When one O atom captured by the Si monovacancy in RuSi [Pm$\bar{3}$m] is calculated with PBEsol on rescaled r²SCAN geometries (remark: not checked against measurements), the log10 of the vacancy concentration per host atom required to trap 50% of the O at 100 °C is -13.3, the log10 of the vacancy concentration per host atom required to trap 50% of the O at 400 °C is -7.5 and the log10 of the vacancy concentration per host atom required to trap 50% of the O at 800 °C is -4.7.